bare W(110) against amorphous Si3N4 having 4.3 NH2 and 4.3 NH sites per nm², initial uptake of Mo(C6H6)2 after the inhibitor acetylacetone (enol) (100 Pa; a layer with a one-molecule gap in each cell wherever it stays), at 10 Pa precursor by transition-state theory on optB88-vdW//r2SCAN+rVV10 (no better than guessing on published processes) (remark: r2SCAN+rVV10 missed its lab check on sticking probabilities; first steps on ideal surfaces, not a film's selectivity; one patch of a glass that a learned potential made; the slab has a lower form; this approach missed its lab check on selectivity; uptake on Si3N4 may be too low; uptake on W(110) may be too high) -> base-10 logarithm of the uptake rate on W(110) relative to Si3N4 at 150 °C 8.9, base-10 logarithm of the uptake rate on W(110) relative to Si3N4 at 250 °C 8.0, base-10 logarithm of the uptake rate on W(110) relative to Si3N4 at 350 °C 7.4